DFT results

Crystal & Symmetry & Method & Reflectivity (450 nm) [%] & Reflectivity (550 nm) [%] & Reflectivity (633 nm) [%] & Reflectivity (650 nm) [%] \\
\hline
Nb₃ZnC & Cmcm & r2SCAN & 51 & 52 & 53 & 54 \\